Q: What does r2SCAN give for Hg3S2Se in P63mc (at 2 GPa)?
A: The spectral reflectance at 589 nm is 25.88 %, the refractive index at 589 nm is 2.934, the extinction coefficient κ (λ = 589 nm) is 0.597, the refractive index at 193 nm is 2.736 and the extinction coefficient κ (λ = 193 nm) is 1.335.